Calculated properties

[DFT-r2SCAN] wurtzite ZnTe (P6₃mc, No. 186), -1.6% biaxial strain parallel to (10-10): electron effective mass m* = 0.20 mₑ [observed: unstrained ZnTe (F-43m): electron mass = 0.12 m_e (average weighted mass)]
[DFT-PBEsol] Zn₂BeMgSe₄ (I-42m, No. 121): electron effective mass m* = 0.15 mₑ
[rVV10] C12H24N2S2 (P-1), at 1.5 GPa: electron effective mass m* = 3.24 mₑ
[DFT-PBEsol] HgNa₄P₂ (R-3m, No. 166): electron effective mass m* = 0.22 mₑ
[DFT-r2SCAN] Cu3AgTiTe4 (I222), -0.8% biaxial strain in the (001) plane: electron effective mass m* = 0.82 mₑ
[rVV10] C18H10Cl2O2S2 (P-1), -3.6% uniaxial strain along [100] (remark: doubtful): electron effective mass m* = 5.76 mₑ
[HSE06+D3(BJ)] C16H12N2O8PtS4 (P-1), at 6 GPa (remark: doubtful: the cell isn't fully relaxed): electron effective mass m* = 1.03 mₑ
[DFT (LDA)] In2Al3P5 (R3m), +1% biaxial strain in the (0001) plane: electron effective mass m* = 0.36 mₑ
[r²SCAN+D3(BJ)] C₈H₇BrSe₂ (P-1, No. 2): electron effective mass m* = 2.30 mₑ
[DFT-r2SCAN] Ta₂O₅ (Pbam, No. 55): electron effective mass m* = 0.73 mₑ
[DFT-HSE06] Sr3As2 (Immm): electron effective mass m* = 0.19 mₑ
[HSE06+D3(BJ)] C₂H₁₄F₄O₅SeZr (P-1, No. 2) (remark: doubtful): electron effective mass m* = 5.05 mₑ
[HSE06+D3(BJ)] C4H20Cl6Ir2O6 (P-1) (remark: doubtful): electron effective mass m* = 3.70 mₑ
[DFT-r2SCAN] TiCo₂Ag₂Se₆ (P-31m, No. 162) (remark: doubtful: the gap is so narrow that the bands may be inverted): electron effective mass m* = 1.37 mₑ
[GLLB-SC] ordered MoSe₀.₂₅Te₁.₇₅ (P3m1, No. 156), -3.6% biaxial strain parallel to (0001), zero out-of-plane strain: electron effective mass m* = 0.46 mₑ
[DFT-r2SCAN] CdSnPbSe₃ (P2₁/m, No. 11): electron effective mass m* = 0.39 mₑ
[DFT-PBEsol] MgCa₄Te₅ (R-3m, No. 166), at 3 gigapascals: electron effective mass m* = 0.34 mₑ
[DFT-PBEsol] MgC₂ (P4₂/mnm, No. 136), +3% biaxial strain parallel to (100), zero out-of-plane strain: electron effective mass m* = 0.45 mₑ
[DFT-r2SCAN] TiCsSe₂ (C2/c, No. 15), -1% biaxial strain parallel to (100) (remark: doubtful): electron effective mass m* = 1.88 mₑ
[DFT (LDA)] AsGaO₃ (P4mm, No. 99): electron effective mass m* = 0.31 mₑ
[optB88-vdW] HgCdCu₄Br₈ (Amm2, No. 38): electron effective mass m* = 0.20 mₑ
[DFT-PBEsol] ZnCd₂S₂Se (Imm2, No. 44): electron effective mass m* = 0.10 mₑ
[rSCAN] KHBr2 (I4/mcm), +3% shear strain between [001] and [100]: electron effective mass m* = 0.35 mₑ
[r²SCAN+D4] C₂H₄N₂S₂ (P2₁/c, No. 14), at 1 gigapascals: electron effective mass m* = 1.40 mₑ